Simulation summary

When 3C-SiC:Zn (F-43m, [Zn] = 1.5×10²¹ cm⁻³, 3.12% of C sites) (periodic array of neutral dopants, at the undoped r2SCAN lattice, no spin-orbit coupling) is calculated with TASK on r²SCAN geometries (remark: not checked against measurements), the spin-down (minority) shift on doping of the lowest branch of the split conduction band edge is -0.063 eV, the share of the minority-spin CBM spectral weight carried by the lowest split level is 30 %, the shift due to doping of the second-lowest minority-spin level arising from the splitting of the conduction band minimum (CBM) is 0.198 eV and the minority-spin spectral weight carried by the second-lowest level arising from the splitting of the conduction band minimum (CBM) is 64 %.